Calculated properties

Q: What does HSE give for LiNbO3-type magnesium titanate (-1% equibiaxial strain in (0001))?
A: The effective mass of electrons is 1.67 m₀.

Task: estimate the AM05 result for TiCu$_2$BaS$_4$ in I222 (at 3 GPa).
Answer: effective mass of electrons 0.61 m₀

Q: What does GFN1-xTB (tight binding) give for AlB$_4$N$_5$ in I$\bar{4}$ (uniaxially strained by +1.5% along [001])?
A: The effective mass of electrons is 1.88 m₀.

Task: estimate the TASK result for CdNa$_4$As$_2$ in R$\bar{3}$m (+2.4% equibiaxial strain in (0001)).
Answer: effective mass of electrons 0.26 m₀